DFT results

A sheet of P2S3 (P-1) (2 layers) was studied in DFT-LDA, where its E_vac − E_CBM equals 3.87 eV. The (101) surface of YOCl (P4/nmm) (9.9 Å film) was studied in HSE06@PBE, where its E_vac − E_CBM equals 1.70 eV. Within r²SCAN, the (100) facet of Cd2ZnS2Se (I-4m2, tetragonal) (8.1 Å film) is found to have an E_vac − E_CBM of 4.03 eV. The (10-10) facet of AgRhO2 (P63/mmc, hexagonal) (13.2 Å film) was studied in GGA-PBEsol, where its E_vac − E_CBM equals 4.64 eV. Within GGA-PBE, the (11-20) facet of Si2GeSn (P3m1, trigonal) (6.2 Å film, hydrogen-capped) is found to have an E_vac − E_CBM of 3.11 eV. The (110) facet of 3C-silicon carbide (F-43m, cubic) (6.2 Å film, hydrogen-capped) was studied in optB88-vdW, where its E_vac − E_CBM equals 2.72 eV. Within r2SCAN+D3(BJ), an isolated sheet of α-platinum dioxide (P-3m1, trigonal) (3 layers) is found to have an E_vac − E_CBM of 5.53 eV. An isolated sheet of ZrSSe (P3m1, trigonal) (5 layers) was studied in PBE+D3(BJ) (remark: doubtful), where its E_vac − E_CBM equals 5.34 eV. Within GGA-PBE, the (11-20) facet of MgZrO3 (magnesium zirconate) (R3c, rhombohedral) (8.0 Å film) is found to have an E_vac − E_CBM of 2.91 eV. Within GGA-PBEsol, the (010) facet of CdSbS2Br (C2/m, monoclinic) (5.9 Å film) is found to have an E_vac − E_CBM of 4.76 eV. The (11-20) facet of InScO3 (P3m1, trigonal) (6.7 Å film) was studied in r²SCAN, where its E_vac − E_CBM equals 2.99 eV. An isolated sheet of LiNH2O3 (P21/c, monoclinic) (2 layers) was studied in r²SCAN, where its E_vac − E_CBM equals 3.08 eV. Within HSE, the (11-20) surface of TiSi3C4 (P3m1) (7.8 Å film) is found to have an E_vac − E_CBM of 3.73 eV. The (110) facet of NaC (sodium carbide) (I41/acd, tetragonal) (9.6 Å film) was studied in GGA-PBE, where its E_vac − E_CBM equals 1.53 eV. Within vdW-DF-cx, the (010) facet of MgZnO2 (C2/m, monoclinic) (7.5 Å film) is found to have an E_vac − E_CBM of 3.49 eV. The (100) facet of matlockite-type PbFBr (4.1 Å film) was studied in GGA-PBEsol, where its E_vac − E_CBM equals 3.44 eV.